Computed values

Fe17Th2H3 [No. 166] | r²SCAN | local magnetic moment on Th -0.29 Bohr magnetons
Bi3Eu5 [No. 193] | r2SCAN+rVV10 | local magnetic moment on Bi -0.12 Bohr magnetons